1. gas-phase dissociative ionization e⁻ + HfI(NMe2)2 → HfI(NMe2)⁺ + NMe2 + 2 e⁻: PBE0-D3(BJ)//ωB97X-D3(BJ) (remark: not checked against measurements) thermochemical reaction threshold ΔE(0 K) 10.30 eV
2. gas-phase reaction SrI2 → SrI + I: a collision-limit estimate on ωB97M-V//PBE0-D3(BJ) (remark: not checked against measurements) log₁₀ of the upper-bound high-pressure-limit rate coefficient in s⁻¹ at 200 °C -22.6, log₁₀ of the upper-bound high-pressure-limit rate coefficient in s⁻¹ at 300 °C -15.9, log₁₀ of the upper-bound high-pressure-limit rate coefficient in s⁻¹ at 400 °C -11.2
3. amorphous InGaZnO4, O atom (bonded to 3 Ga; 2.52 Å from the defect) at an O vacancy (charge 0; the missing O was bonded to 1 Ga and 2 Zn; nearest metals Ga at 1.5 Å, Zn at 1.5 Å, Zn at 2.2 Å, Ga at 3.2 Å and Ga at 3.6 Å): DFT-r2SCAN (remark: not checked against measurements; a learned potential made the glass; with the core hole its sign may differ) O 1s BE shift (initial state only) vs. mean O BE of the defect-free film 0.13 eV, change in the atom's initial-state O 1s binding energy on introducing the defect -0.17 eV
4. amorphous phase of In-Ga-Zn-O with 5:1:3 cation stoichiometry, In atom (bonded to 5 O and 1 H; to 6 O without the defect; 2.02 Å from the defect) at an O vacancy holding one H (charge -1; as H on metal; the missing O was bonded to 3 In and 1 Zn; nearest metals In at 1.9 Å, Zn at 2.3 Å, In at 2.3 Å, In at 2.5 Å and In at 3.7 Å): HSE06 on r2SCAN geometries (remark: such values missed their lab check, which had only other elements; a learned potential made the glass; it may ionize in a larger cell; metals trap two of the electrons, and in HSE06 such forms are almost never as stable as charge +1) ¹¹⁵In quadrupole coupling C_Q (eQV_zz/h) 96 MHz
5. substitutional Ru at a top-layer Sc site of the Sc-terminated ScSi(010) surface, axes c < a < b: r2SCAN+rVV10 on rescaled rev-vdW-DF2 geometries (remark: the same calculation in rev-vdW-DF2 missed its lab check on pure metals) E_sub (Ru replacing Sc, solid Ru and Sc as references) 1.45 eV
6. Cu2O(100) with 5.6×10¹⁴ cm⁻² bridging OH (copper native oxide model), butanethiol adsorbed, supercell area of 1.43 nm²: transition-state theory on optB88-vdW//r2SCAN+rVV10 (remark: not checked against measurements) molecular desorption activation energy from the local Arrhenius slope at 250 °C 0.73 eV, common logarithm of k_des in s⁻¹ for the molecularly adsorbed species leaving intact at 150 °C 8.6, common logarithm of k_des in s⁻¹ for the molecularly adsorbed species leaving intact at 250 °C 10.3, common logarithm of k_des in s⁻¹ for the molecularly adsorbed species leaving intact at 350 °C 11.4, common logarithm of k_des in s⁻¹ for the molecularly adsorbed species leaving intact at 450 °C 12.2
7. reaction Rh(EtCp)* + O* → Rh* + cyclo[C(CH2CH3)(O)CHCHCHCH]* on Rh(111): RPBE//rev-vdW-DF2 (remark: the saddle is only one stage's, and another may be higher; a much lower path may exist; DFT didn't follow the whole path) Ea relative to separately adsorbed reactants 2.34 eV
8. unsupported 2-cation-layer (100) slab cleaved from ferroelectric o-Hf0.5Zr0.5O2 (Pca21), polarization along c, alternating Hf and Zr planes, 2 O per 26 Å² cell on each surface replaced by 2 F each: r2SCAN+rVV10 (remark: not checked against measurements; the k-mesh can miss a band edge) ionization potential of the positively poled surface 9.78 eV, ionisation energy at the polarisation's negative face 9.72 eV, Eea (positively polarised face) 4.76 eV, E_vac − E_CBM at the negative polar face 4.69 eV, computed energy band gap (counting any surface states) 5.03 eV
9. gas-phase dissociative ionization e⁻ + Hf(NMe2)3(OiPr) → Hf(NMe2)3⁺ + OiPr + 2 e⁻: r2SCAN-D4//ωB97X-D3(BJ) (remark: not checked against measurements) thermochemical reaction threshold ΔE(0 K) 10.39 eV
10. cubic Al (space group Fm-3m, #225), substitutional zinc dopant: PBEsol + defect scattering theory specific residual resistivity (dilute limit) 0.221 μΩ cm per at.%
11. Pd_5 cluster on hydroxylated α-Al2O3(0001) with 15.3 bridging OH groups per nm², most stable structure located, not reacted with the substrate: DFT-PBEsol (remark: the same calculation in r2SCAN+rVV10 missed its lab check) energy per atom to break the cluster up completely into isolated adatoms on the surface 1.17 eV, energy per atom relative to the bulk metal 1.94 eV, cluster binding energy per atom with respect to atoms in vacuum (> 0 if bound) 2.50 eV, ΔE of fission into supported clusters of size 3 and 2 3.48 eV
12. rutile TiO2 with 1 Mg for Ti and 1 interstitial Mg in 8 formula units, lowest arrangement found, stress-free, space group P1, the ideal rutile cell's axes a ≤ b: DFT-PBEsol (remark: the same calculation in PBEsol on the r2SCAN+rVV10 structure missed its lab check) ε∞,aa 5.17, high-frequency dielectric constant along b 5.02, high-frequency relative permittivity parallel to the c axis 6.11
13. aqueous [Zr(H2PO4)(OH)(H2O)6]²⁺ ion, dodecahedral, singlet, ligand bound by 1 phosphoryl O, protonated at phosphoryl O ×2; ligand, in any protonation state: phosphate: B3LYP-D4/C-PCM with no outer waters highest harmonic vibrational frequency 3818 cm-1
14. orthorhombic NiSi (space group Pnma, #62), dissolved Cu, rich limits from the elemental reference phases or the onset of spontaneous vacancy formation, neglecting secondary compound phases: PBEsol on r2SCAN geometries (remark: the same calculation in r2SCAN missed its lab check) equilibrium Ea for Ni-vacancy-assisted diffusion from the ground-state site, Ni-rich 5.73 eV, Ni-rich equilibrium activation enthalpy of diffusion via V_Si, with its most stable site as the zero of energy 2.23 eV, Si-rich equilibrium activation enthalpy of diffusion via V_Ni, with its most stable site as the zero of energy 3.29 eV, equilibrium Ea for Si-vacancy-assisted diffusion from the ground-state site, Si-rich 4.52 eV
15. Fe(CO)2⁻ + CO channel of dissociative attachment to Fe(CO)3 in the gas phase: r2SCAN-D4//ωB97X-D3(BJ) (remark: not checked against measurements; a ground state's spin is unsure) thermochemical reaction threshold ΔE(0 K) 0.96 eV
16. cubic InP (space group F-43m, #216), slip by 1/2[1-10] on (111), shuffle set, free-electron concentration of 10×10²⁰ cm⁻³: DFT-r2SCAN (remark: not checked against measurements) unstable stacking fault energy γ_usf with relaxation only normal to the slip plane 768 mJ/m², u_max/u_slip on the γ-line, with relaxation only perpendicular to the slip plane 0.5, ideal shear strength (atoms relaxed only normal to the slip plane) 5.91 GPa
17. S at the Σ13 (510) symmetric tilt grain boundary about [001] in fcc Cu, one solute per 0.98 nm² of GB, occupying the most loosely packed Cu site: DFT-r2SCAN (remark: this method missed its lab check) segregation energy relative to a substitutional site in bulk Cu (negative = favorable segregation) -0.60 eV
18. excess B atom in non-crystalline Ta2N, atom relaxed after insertion at the largest voids, unweighted mean over sites: PBEsol on r2SCAN geometries (remark: not checked against measurements; a learned potential made the glass; the glass settled further at some sites) insertion energy relative to bulk B -0.58 eV
19. a-SiN:H with 20 at.% H (Si44N62H26 model), one NH3 molecule, at the transition state in the bottleneck of one simulation cell, within a ring of 8 Si and 8 N, centered 1.26 Å from the nearest atom of the unperturbed glass, shortest contact H···N 1.48 Å: r2SCAN+rVV10 (remark: the glass is a bond-switching model; for the intact gas, which may also react with the glass) 7th highest harmonic normal-mode frequency of the gas species with the glass network fixed 880 cm-1, 8th highest harmonic normal-mode frequency of the gas species with the glass network fixed 770 cm-1, 9th highest harmonic normal-mode frequency of the gas species with the glass network fixed 570 cm-1, 10th highest harmonic normal-mode frequency of the gas species with the glass network fixed 480 cm-1, 11th highest harmonic normal-mode frequency of the gas species with the glass network fixed 380 cm-1
20. SiCl2F2_ads → SiCl2F_ads + F_ads on silicon-terminated Mo3Si(110): RPBE//rev-vdW-DF2 (remark: DFT didn't follow the whole path) ETS relative to the gas-phase reactant 0.86 eV
21. the reaction MoOF4* + Si(CH3)3* → MoOF3* + SiF(CH3)3* on Mo(110): rev-vdW-DF2 (remark: this method missed its lab check; only an estimate, as no saddle converged) Ea relative to separately adsorbed reactants 0.56 eV
22. F substituting for one Si atom at a depth of 4.6 Å in Si/Ti-terminated C54-TiSi2(131), a < b < c setting: rev-vdW-DF2 (remark: this method missed its lab check on pure metals) energy to replace one silicon atom with fluorine, referred to gaseous HF less half a molecule of H2 and to solid silicon 1.89 eV
23. the gas-phase dissociative ionization e⁻ + TaHF3 → TaHF2⁺ + F + 2 e⁻: PBE0-D3(BJ)//ωB97X-D3(BJ) (remark: not checked against measurements) thermochemical reaction threshold ΔE(0 K) 14.05 eV
24. gaseous EtCp, name: ethylcyclopentadienyl radical: ωB97X-D3(BJ) shortest C–H bond 1.090 angstrom, r_max(C–H) 1.106 angstrom, shortest C–C bond length 1.361 angstrom, maximum C-C bond length 1.526 angstrom
25. the aqueous cleavage of the Si-Cl bond of SiCl3-Cl by water, 3 further explicit waters, in pure water, an alternative to the lowest path found, associative path: DLPNO-CCSD(T)/CBS//B3LYP-D4 plus ωB97M-V/SMD solvation (remark: this method missed its lab check) Gibbs free energy barrier at 25 °C (largest rise from the reactants or any preceding minimum) 55.3 kJ mol⁻¹
26. surface reaction Al(CH3)Cl_ads → Al(CH3)_ads + Cl_ads on NiAl(110), Al/Ni termination: r2SCAN+rVV10//rev-vdW-DF2 (remark: the same calculation in rev-vdW-DF2 missed its lab check; no saddle was found on the path) peak energy of the proposed reaction pathway with respect to the adsorbed reactant 0.34 eV
27. wurtzite GaN with 25% Sc on the cation sublattice, (0001) film, -3% biaxial strain, one Ga36Sc12N48 SQS, single-domain: DFT-PBEsol (remark: the same calculation in r2SCAN+rVV10 missed its lab check) d33,f along the film normal 2.06 pm/V
28. orthorhombic V2B3 (space group Cmcm, #63), r²SCAN geometry, c < a < b setting: PBEsol + Boltzmann transport with a constant relaxation time (remark: the same calculation in r2SCAN missed its lab check on Hall coefficients for a constant mean free path; the mean Hall coefficient's sign depends on the scattering that is assumed) normal Hall coefficient at 295 K (low field along a, negative for n-type conduction) -0.802 ×10⁻¹⁰ m³/C, weak-field ordinary Hall coefficient at 295 K with the magnetic field along the b axis -0.043 ×10⁻¹⁰ m³/C, RH (ordinary, B → 0, B ∥ c, T = 295 K, negative if electron-like) -1.11 ×10⁻¹⁰ m³/C, direction-averaged ordinary low-field Hall coefficient RH at 295 K (negative for electrons) -0.651 ×10⁻¹⁰ m³/C
29. Sr–Ba pair (neutral atoms, isolated), lowest-energy state found, with respect to the isolated atoms: scalar-relativistic PBE0 (remark: not checked against measurements) interaction energy at a separation of 0.35 Å 8209.5 eV, interaction energy at a separation of 0.4 Å 5618.7 eV, interaction energy at a separation of 0.45 Å 4018.4 eV, interaction energy at a separation of 0.5 Å 2982.9 eV, interaction energy at a separation of 0.6 Å 1732.0 eV, interaction energy at a separation of 0.7 Å 1021.8 eV
30. 3-layer WS2 with AbA CaC AbA stacking, stacking order: bottom → top, anions: uppercase: r2SCAN+rVV10 (remark: not checked against measurements) Ev(Γ) vs. top-surface vacuum level -5.429 eV, proportion of the valence-band-edge state localised in layer 1 from the bottom 22 %, proportion of the valence-band-edge state localised in layer 2 from the bottom 55 %, proportion of the valence-band-edge state localised in layer 3 from the bottom 22 %, CBM at K vs. vacuum (top surface) -4.046 eV, fraction of the CBM probability density in layer 1 from the bottom 0.00 %
31. NH2/NH-terminated β-Si3N4(0001) (6.0 NH2 nm⁻², 6.0 NH nm⁻²), loss peak (mostly the antisymmetric N-H stretch of weakly hydrogen-bonded NH2 bonded to Si) in the infrared difference spectrum (after less before, reacting groups only, field normal to the surface, 20 cm-1 line width) of the step N-H* + SiH2I2 → N-SiH2I* + HI, simulation cell of 1.5 nm²: r2SCAN+rVV10 (remark: not checked against measurements; the product may have lower forms) equivalent single-line IR intensity of the bleach (peak-height basis, per cell) 3.7 km/mol
32. adsorbed SiH4 on a bare monoclinic HfO2 (001) surface, molecularly adsorbed at 0.95 per nm²: RPBE-D3//r2SCAN+rVV10 (remark: not checked against measurements; the surface is metastable, as it has a lower form; at best metastable, as a reacted form is lower in r2SCAN+rVV10; a bond of the surface opens) adsorption energy (negative if bound) -0.99 eV